Simulation summary

At the r2SCAN level, Li₆BiSb (R-3m, No. 166) shows a splitting of the top two valence bands of 0.00 eV.